Simulation summary

r2SCAN meta-GGA run on HgCdZn6Se8 (P-42m) finished: calculated lowest direct band-gap energy E_dir = 1.327 eV
DFT (PBEsol) run on Ti2GaP (Cmcm, #63) finished: Debye temperature ΘD from the average sound velocity = 457.5 K
PET-MAD-S 1.6 (machine-learned potential) run on CaCdZn2S4 (Amm2), -1.5% uniaxial strain along [100] finished: average volume per atom = 23 Å³ per atom
TASK run on Tl2MnSnTe4 (I-42m) finished: calculated electronic band gap = 1.4 eV